## Sc$_{6}$BiSb$_{3}$As$_{2}$ in No. 12
r²SCAN results
nearest neighbours (Sc–As): 2.75 Å
nearest neighbours (Sc–Sb): 2.86 Å
nearest neighbours (Sc–Bi): 2.92 Å

## Ra$_{3}$Ir(CN)$_{3}$ in No. 176
r²SCAN results
nearest neighbours (C–N): 1.23 Å
nearest neighbours (Ir–C): 1.89 Å
nearest neighbours (Ra–N): 2.85 Å

## RhIrGaAl in No. 216
r²SCAN results
nearest neighbours (Ir–Al): 2.60 Å
nearest neighbours (Ir–Ga): 2.60 Å
nearest neighbours (Rh–Ga): 2.60 Å

## ordered BeI$_{1.5}$Cl$_{0.5}$ in No. 8
r2SCAN+rVV10 results
nearest neighbours (Be–Cl): 2.03 Å
nearest neighbours (Be–I): 2.42 Å